Calculated properties

HfZrMoTiO8 [P222], uniaxially strained by +0.8% along [010] / r2SCAN meta-GGA / mean atomic volume: 11 Å3/atom
Ta2Mo8AlNi [P-1] / PET-OMat-S (machine-learned potential) (remark: without LO-TO splitting) / highest Γ-point phonon frequency: 319 cm-1